Computed values

[r2SCAN+rVV10] Si(100)-2×1 fully terminated by H–Si–Si–H dimers, reaction Si-H* + Ta(NMe2)5 → Si-NMe2* + TaH(NMe2)4 (ligand's swap with surface hydrogen), cell area 1.18 nm² (remark: its k-points omit Γ, so the gap may be too wide): post-reaction slab LUMO (vs. vacuum, any volatile product removed) = -3.29 eV